With DFT (r2SCAN), we obtain for an In atom (bonded to 5 O; 3.03 Å from the defect) at interstitial H (charge +1; as a hydroxyl; nearest metals In at 2.6 Å, In at 2.6 Å, Zn at 2.7 Å, Zn at 2.7 Å and In at 3.0 Å) in amorphous In-Ga-Zn oxide (In:Ga:Zn = 5:1:6) (remark: such values missed their lab check, which had only other elements; a learned potential made the glass) a C_Q (e²qQ/h) of ¹¹⁵In of 312 MHz and a quadrupole asymmetry parameter η of 0.27. Calculations on interstitial H in amorphous In-Ti-O with an In/Ti atomic ratio of 5/1 (realization no. 4 of the 155-atom cell) with DFT (r2SCAN) (remark: a learned potential made the glass; not checked against measurements; the RPA puts such levels lower in energy) yield an E_CBM − ε(+1/-1) for the lowest-energy site at each q (hydride only at q = -1) of -0.91 eV and a defect level +1/-1 below E_C (positive = below the CBM), with each charge state at its minimum-energy site of -0.56 eV. With LAK on r2SCAN geometries, we obtain for a Zn atom (bonded to 4 O; 2.25 Å from the defect) at interstitial H (charge -1; as H on metal; nearest metals In at 1.8 Å, In at 1.9 Å, Zn at 2.2 Å, Zn at 3.5 Å and In at 3.5 Å) in amorphous In-Zn oxide (In:Zn = 5:1) (remark: such values missed their lab check; a learned potential made the glass; usually not the lowest form at this charge) a nuclear quadrupole coupling constant C_Q of ⁶⁷Zn of 21.7 MHz. With rev-vdW-DF2, we obtain for AlH2(N,N′-dimethylacetamidinate) adsorbed on Al/Ru-terminated RuAl(110) (Me-amd: N,N'-dimethylacetamidinate) a ΔE_ZPE,ads of 0.01 eV, a sum of net atomic Bader charges over the adsorbate of 0.61 e, an adsorption-induced work function change at a coverage of one adsorbate per 1.01 nm² of -1.40 eV and an upper end of the adsorbate's harmonic vibrational spectrum of 3055 cm^-1. With rev-vdW-DF2//r2SCAN+rVV10, we obtain for the etch step (*Br)(*SH)2ZnBr → the surface without it + ZnBr2(g) (ZnBr2 leaving; once the site has reacted with 2 HBr) on clean ZnS(110) in the B3 (zinc-blende) structure (lateral cell area of 1.22 nm²) (remark: not checked against measurements) an E_rxn to the isolated products of 0.98 eV. With a mean-field microkinetic model on r2SCAN+rVV10//rev-vdW-DF2 (worse than guessing on published processes), we obtain for plasma-free ALD of Rh metal on Rh(100) with [RhCl(CO)2]2 and NH3 (doses: 10 Pa for 2 s then 100 Pa for 10 s, with 5 s purges) (remark: this model missed its lab check; depends on steps whose barriers are unknown; the model has no sink for the precursor's carbon, so any that stays limits growth; saturation is unsure, as dense layers rebuild the surface; unlimited, CVD-like growth from an endless supply of gas) a net Rh gain per ALD cycle at a substrate temperature of 400 °C of 120 atoms/nm². With DFT (r2SCAN), we obtain for C on B's site next to O on N's site in BN in F-43m (charge +1, C3v symmetry, atom: the defect's C, with 3 N as neighbours) an on-site force constant along the stiffest axis (all other atoms fixed) of 46.0 eV/Å², an on-site IFC (intermediate axis, other atoms fixed) of 45.3 eV/Å² and a self-force constant along the softest principal axis with the rest of the lattice frozen of 18.2 eV/Å². Calculations on Mg at the Σ19 (331)[1-10] symmetric tilt grain boundary in fcc Al (substituting for Al, 1.15 solute atoms per nm²) with LAK + Landauer transport (remark: the same calculation in r2SCAN missed its lab check on pure metals' clean boundaries; may not be converged) yield an increase in resistance-area product over the clean boundary of 0.022 fΩ m², an area-normalized resistance of 0.404 fΩ m², a mean electron reflection probability of 35.2 % and an areal Landauer conductance of 0.8718 ×10¹⁵ S/m².